At the PBE+D3(BJ) level, CsCd₄P₃(112̄0) (space group R3̄m) (thickness t = 4.3 Å) shows a computed E_g^dir of 1.302 eV.

At the HSE06@PBE level, zinc telluride(110) (space group F4̄3m) (thickness t = 10.6 Å) shows a computed E_g^dir of 2.749 eV. In experiments on bulk ZnTe (F-43m), the band gap is 2.26 eV (bulk).

At the DFT-HSE06 level, InAlAsSb (space group P3m1) shows a computed E_g^dir of 0.638 eV.

At the PBE+D3(BJ) level, an isolated sheet of HfZrN₂Cl₂ (space group C2/m) (2-layer) shows a computed E_g^dir of 2.328 eV.